PBEsol on rescaled r²SCAN geometries predicts that a free-standing 0.45 nm diameter [110] nanowire of Ir [Fm-3m] (3 atoms per repeat) (remark: the relaxation wasn't fully converged; functionals differ widely on its moments) has a max. site magnetic moment of 0.11 μB, a lowest signed atom-resolved magnetic moment (positive along the largest moment) of 0.10 μB and a net total of the atom-resolved magnetic moments (3-atom cell) of 0.32 μB. r²SCAN+rVV10 predicts that HF adsorbed on Ge(100)-(2×1), with one OH and one H on each dimer, and every OH on the same side of the row (coverage 0.78 per nm², intact) has a surface deformation energy of 0.09 eV, an adsorbate strain energy (distortion/interaction analysis) of 0.09 eV, an interaction energy (E_int) of the distorted fragments, adsorbate and surface of -0.99 eV, a nonlocal dispersion component of E_ads of -0.08 eV, a change in zero-point vibrational energy on adsorption of 0.07 eV and a highest harmonic wavenumber of the adsorbate of 2867 cm-1. r²SCAN with semicore states gives an O atom (bonded to 2 Ga and 1 Zn at 1.82 to 1.95 Å) in amorphous ternary oxide containing gallium and zinc in a mole ratio of 2 to 1 (quenched structure 1, no defects) (remark: such values missed their lab check; a learned potential made the glass) a ¹⁷O quadrupolar coupling constant C_Q of 4.27 MHz. DFT (PBEsol) predicts that the (212) twin boundary of NiSi in its MnP-type structure (remark: not checked against measurements) has a specific grain boundary energy of 1.055 J/m². r²SCAN on r²SCAN+rVV10 geometries gives a Cl atom (bonded to Zr; one of 4 alike) of intact adsorbed ZrCl4 on dried amorphous SiO2, with strained, exposed Si and 1.4 free OH per nm² (coverage 0.69 per nm²) (remark: one small patch, and a learned potential made the glass; the surface is metastable, as it has a lower form; at best metastable, as a reacted form is lower) a Bader atomic charge q(Cl) in the electronic ground state of -0.63 e, a Bader charge of Cl with the core hole (hole charge included) of 0.08 e, a core-hole-induced increase in the adsorbate's Bader electron count (overestimates CT) of 0.08 and a difference between the highest and lowest initial-state Cl 2p3/2 shifts of like atoms of 0.28 eV. r2SCAN meta-GGA predicts that B4 ZnO with 2.08% S occupancy of the anion site (fully relaxed Zn₄₈O₄₇S supercell, single-domain) (remark: the same calculation in r2SCAN+rVV10 missed its lab check) has a piezoelectric charge coefficient (d33) of 11.4 pm/V, a piezoelectric charge coefficient (d31) of -5.7 pm/V, a piezoelectric charge coefficient (d15) of -12.9 pm/V and a d33,f piezo coefficient of a clamped thin film (c-axis direction) of 5.67 pm/V. HSE06 hybrid DFT predicts that interstitial C near the interface of SiO2 on the polar faces of 4H-SiC (2.1 Å into the amorphous SiO2 from interface 1, the Si face, (0001), of 4H-SiC against SiO2, bonded to 1 O at charge +2, bonded to 1 H + 1 O + 1 Si at charge -1) (remark: one site in one model; shallow levels aren't counted; the defect moves or rebonds away from this site; its depth differs with its charge) has a most stable defect charge state at the valence-band edge of 4H-SiC of 2 e. r2SCAN meta-GGA gives an H that isn't a hydroxyl's at an O vacancy holding one H (charge 0; with one electron trapped on metals) in InGaZnO₄ (amorphous) (remark: not checked against measurements; a learned potential made the glass; such forms are almost never the stable ones; most sites may ionize in a larger cell; some sites aren't minima in HSE06; some sites ionize in HSE06) a mean ¹H A_iso over 16 sites of 63 MHz, a ¹H hyperfine Fermi contact term (minimum over 16 sites) of 4 MHz, a highest ¹H isotropic hyperfine coupling A_iso among 16 sites of 278 MHz, a spread (1 s.d.) of the isotropic hyperfine constant a_iso of ¹H among 16 sites of 75 MHz, an isotropic ¹H hyperfine coupling (mean over the 4 sites where it's bonded to 1 Ga) of 102 MHz and an isotropic ¹H hyperfine coupling (mean over the 3 sites where it's bonded to 1 Ga and 1 Zn) of 49 MHz.